First-principles data

bare Pnma-NiSi(010) (shortest cell edge along b), surface Ni atom (bonded to 4 Si, and to Cl of the adsorbate; 0.2 Å above the adsorbate-free surface's top heavy atom; one of 2 alike) beside reacted MoOCl4 (split into Cl3MoO (on Ni and Si) and Cl (on Si)), coverage 0.89 × 10¹⁴ cm⁻²
functional: PBEsol ΔSCF on r2SCAN+rVV10 geometries
remark: its lab check passed, but had no case like this; the thin slab distorts; the surface is metastable, as it has a lower form; its calibration, in a metal, may not carry over; other products may be lower
Ni 2p3/2 BE (vs. E$_{F}$, one-point calibration to experiment): 852.81 eV

clean NiAl(110), surface Ni atom (bonded to 6 Al and 4 Ni, and to C of the adsorbate; 0.1 Å below the adsorbate-free surface's top heavy atom) beside intact adsorbed CF3COOH, coverage 1.08 × 10¹⁴ cm⁻²
functional: PBEsol ΔSCF on r2SCAN+rVV10 geometries
remark: its lab check passed, but had no case like this
Ni 2p3/2 BE (vs. E$_{F}$, one-point calibration to experiment): 853.04 eV
Ni 2p3/2 core-level shift with respect to the substrate line: 0.17 eV